Relaxed structures from a DFT study of S substituting for Mo at the coincidence interface of tetragonal MoSi2(110) with Ti-terminated TiN(111)

They can include metastable forms and reference structures, such as a clean host or a free molecule. Learned potentials proposed many of the starting structures, and made any amorphous part.

A slab (Mo23N27SSi48Ti36, net moment 4.9 μB), relaxed in r2SCAN with the first 30 atoms held:
135
Lattice="9.0347 0 0 4.4959 7.8367 0 0 0 33.79" pbc="T T F"
N 1.582 0.814 12.535
N 4.575 0.823 12.461
N 7.62 0.825 12.458
N 3.077 3.426 12.525
N 6.094 3.425 12.522
N 9.102 3.429 12.535
N 4.577 6.044 12.522
N 7.598 6.045 12.522
N 10.599 6.021 12.461
Ti 10.594 7.78 13.434
Ti 4.599 2.537 13.63
Ti 3.063 5.188 13.63
Ti 7.581 2.528 13.669
Ti 6.103 5.179 13.734
Ti 9.111 5.2 13.676
Ti 4.539 7.78 13.669
Ti 7.618 7.778 13.676
Ti 1.567 2.552 13.761
Si 3.794 1.313 15.881
Si 8.425 1.291 15.889
Si 6.064 2.585 15.906
Si 10.635 5.1 15.881
Si 3.833 6.436 15.906
Si 8.305 6.454 15.917
Mo 3.84 3.868 16.049
Mo 8.342 3.867 16.03
Mo 6.08 7.774 16.03
Mo 10.596 7.781 15.954
Si 1.594 2.567 16.229
Si 6.069 5.159 16.208
S 10.607 6.038 4.777
Ti 1.579 2.527 6.508
Ti 4.593 2.563 6.509
Ti 7.6 2.563 6.508
Ti 3.063 5.182 6.488
Ti 6.089 5.17 6.509
Ti 9.116 5.18 6.489
Ti 4.607 7.798 6.51
Ti 7.558 7.799 6.51
Ti 10.6 7.761 6.488
N 3.088 1.691 7.62
N 6.098 1.711 7.608
N 9.109 1.692 7.621
N 4.604 4.289 7.614
N 7.579 4.289 7.615
N 10.608 4.292 7.598
N 6.084 6.908 7.623
N 9.089 6.913 7.596
N 12.113 6.914 7.595
Ti 1.583 0.816 8.838
Ti 4.596 0.818 8.802
Ti 7.604 0.818 8.803
Ti 3.083 3.432 8.821
Ti 6.093 3.43 8.819
Ti 9.102 3.433 8.826
Ti 4.578 6.037 8.819
Ti 7.592 6.036 8.82
Ti 10.603 6.037 8.799
N 10.598 7.782 10.043
N 1.576 2.561 10.076
N 4.58 2.564 10.067
N 7.611 2.565 10.069
N 3.078 5.159 10.065
N 6.091 5.172 10.087
N 9.097 5.159 10.065
N 4.583 7.785 10.069
N 7.579 7.784 10.067
Ti 3.087 1.688 11.315
Ti 6.101 1.704 11.271
Ti 9.103 1.684 11.321
Ti 4.595 4.305 11.335
Ti 10.609 4.3 11.315
Ti 6.08 6.905 11.349
Ti 9.075 6.9 11.269
Ti 12.122 6.906 11.268
Ti 7.588 4.3 11.351
Si 2.709 0.593 18.235
Si 7.218 0.591 18.183
Mo 4.968 1.898 18.226
Si 7.224 3.209 18.236
Si 9.471 4.516 18.235
Mo 11.727 5.826 18.226
Si 4.953 7.131 18.236
Si 9.48 7.134 18.186
Mo 9.466 1.894 18.266
Si 2.727 3.223 18.307
Si 4.937 4.503 18.296
Mo 7.229 5.831 18.264
Si 3.854 1.251 20.502
Si 8.357 1.251 20.521
Si 1.558 2.546 20.527
Si 6.082 2.543 20.499
Mo 3.832 3.863 20.521
Mo 8.35 3.857 20.506
Si 6.104 5.179 20.528
Si 10.612 5.182 20.502
Si 3.807 6.472 20.499
Si 8.335 6.471 20.52
Mo 6.075 7.785 20.506
Mo 10.594 7.78 20.502
Si 2.704 0.587 22.768
Si 7.21 0.587 22.77
Mo 4.964 1.904 22.766
Mo 9.48 1.901 22.785
Si 2.714 3.216 22.78
Si 7.226 3.218 22.768
Si 4.959 4.516 22.8
Si 9.463 4.515 22.768
Mo 7.215 5.822 22.759
Mo 11.73 5.82 22.766
Si 4.961 7.128 22.768
Si 9.471 7.129 22.788
Si 3.851 1.258 25.042
Si 6.079 2.548 25.042
Mo 3.85 3.873 25.031
Mo 8.345 3.865 25.011
Si 10.616 5.176 25.042
Si 3.809 6.467 25.042
Mo 6.08 7.777 25.011
Mo 10.575 7.769 25.029
Si 8.364 1.255 25.062
Si 1.563 2.549 25.063
Si 6.132 5.195 25.108
Si 8.296 6.449 25.105
Si 2.675 0.605 27.248
Mo 4.965 1.903 27.192
Mo 9.481 1.903 27.196
Si 7.254 3.201 27.247
Si 9.465 4.481 27.247
Mo 11.73 5.822 27.192
Si 4.961 7.162 27.248
Si 7.183 0.571 27.314
Si 2.746 3.234 27.315
Si 4.932 4.5 27.295
Si 9.494 7.143 27.294
